| compound | case | method | mean bond length d_C–Ga from the defect C to its 2 nearest Ga atoms (64-atom host supercell, 1×1×1 k-mesh) [angstrom] |
|---|---|---|---|
| CuAu-I ordered As₂GaIn | Sn-C pair (SnIn–CAs), mostly random alloy modeled as a (001) monolayer superlattice of In and Ga, 0 charge state, Cs point symmetry | HSE06 at r²SCAN's lattice | 2.083 |